Simulation summary

Cl2F2La2Se in R-3m, #166, 2D sheet, 2 monolayers / vdW-DF2 / calculated band gap Eg 2.35 eV